Calculated properties

| Compound | Symmetry | Case | Method | Remark | Result |
|---|---|---|---|---|---|
| Re | P63/mmc | Sn on Re's site | DFT-r2SCAN | not checked against measurements | solution energy (against bulk Sn) 1.22 eV |
| TaN (tantalum nitride) | P-62m | substitutional cobalt on the nitrogen site (Co_N) | PBEsol on r2SCAN geometries | not checked against measurements; may not be converged with the cell's size | solution energy (against bulk Co and N2) 6.37 eV |
| RhAl (rhodium aluminide) | Pm-3m | iodine trapped by the aluminum vacancy, I coordinated by 8 Rh and 6 Al, vacancy formation energy included, I referenced to I2 gas and removed Al to elemental Al | PBEsol on rescaled r2SCAN geometries | not checked against measurements | solution energy (without zero-point energy) 6.01 eV; solution energy (with zero-point energy from r2SCAN) 6.03 eV |
| NbN | P-6m2 | Re on Nb's site, rich limits set by the pure elements or spontaneous vacancies, ignoring other compounds | DFT-r2SCAN | not checked against measurements | solution energy (Nb-rich, Re from bulk Re) 2.86 eV; solution energy (N-rich, Re from bulk Re) 0.20 eV |
| Tl_i in amorphous Al2O3 | - | net charge +1, Fermi energy at midgap, cell average over ground-state sites | DD-PBE0 on r2SCAN geometries | not checked against measurements; a learned potential made the glass; the glass settled further in some cells | solution energy (against a free Tl atom) -1.28 eV |
| IrSi | Pnma | Br trapped at a vacancy of Ir, Br next to 6 Si and 1 Ir, including the vacancy's formation, Br taken from HBr with release of H2, removed Ir referred to the pure element | RPBE on rescaled r2SCAN geometries | not checked against measurements | solution energy (without zero-point energy) 4.74 eV; solution energy (with zero-point energy from r2SCAN) 4.75 eV |
| W2C | P-31m | interstitial Cl, most stable site, Cl next to 8 C and 6 W, Cl taken from Cl2 gas | PBEsol on rescaled r2SCAN geometries | not checked against measurements | solution energy (without zero-point energy) 5.21 eV; solution energy (with zero-point energy from r2SCAN) 5.25 eV |
| TiSi (titanium monosilicide) | Pnma | substitutional tantalum on the titanium site (Ta_Ti) | PBEsol on r2SCAN geometries | not checked against measurements | solution energy (against bulk Ta and bulk Ti) 0.51 eV |
| AlTi2N | P6_3/mmc | fluorine in an interstitial position (F_i), lowest-energy site, F coordinated by 3 Al and 2 Ti, relative to gas-phase F2 | PBEsol on rescaled r2SCAN geometries | not checked against measurements | solution energy (without zero-point energy) -2.42 eV; solution energy (with zero-point energy from r2SCAN) -2.40 eV |
| amorphous Ga2O3 | - | one Ne atom, at one cell's lowest site, centred 2.72 Å from the nearest atom of the undisturbed glass, closest contact Ne to O 2.78 Å | rev-vdW-DF2 on r2SCAN+rVV10 geometries | not checked against measurements; a learned potential made the glass | solution energy (from the free gas, negative if bound) 0.03 eV |
| WSi2 (tungsten disilicide) | I4/mmm | substitutional scandium on the silicon site (Sc_Si) | DFT-r2SCAN | not checked against measurements; may not be converged with the cell's size | solution energy (against bulk Sc and bulk Si) 1.23 eV |
| TiSi2O6 in the amorphous state | - | one Ne atom, min.-energy site, 1 cell, d(center–nearest atom) = 3.12 Å in pristine glass, min. contact d(Ne···O) = 3.12 Å | rev-vdW-DF2 on r2SCAN+rVV10 geometries | not checked against measurements; a learned potential made the glass | solution energy (from the free gas, negative if bound) -0.11 eV |